Within PET-OMat-S+D3(BJ) (machine-learned potential), InGaS2Se (Cm) is found to have a shear modulus (Hill average) of 18.28 GPa, a Young's modulus (Hill average) of 46.19 GPa, a Poisson's ratio (Hill average) of 0.263, a longitudinal speed of sound in a polycrystal of 3.572 km/s, a transverse speed of sound in a polycrystal of 2.025 km/s and an elastic Debye temperature of 231.1 K.

Rh2PdSn (I4/mmm) was studied in SCAN, where its density of states within about 0.4 eV of the Fermi level equals 1.067 states/eV per atom.

Within DFT (r2SCAN), Cd at the Ag position (site 2 of 2) in Ag2AsMgS4 (#82) (substitution level 1/8) is found to have a lattice constant a of 5.808 Å, a lattice constant c of 11.13 Å, a mean distance from the doped site to its 4 nearest neighbours of 2.526 Å and a change in volume per atom of 1.539 %.

Within r2SCAN+rVV10, the (010) face of AlAs4BGa2 (#8) (3.8-Å-thick slab) is found to have an ionization energy of 5.61 eV.